First-principles data

Compound & Space group & System & Functional & Effective mass of electrons [m0] \\
\hline
Cd2MgS3 & P63mc & (10-10)-plane biaxial strain: +2% & DFT (r2SCAN) & 0.19 \\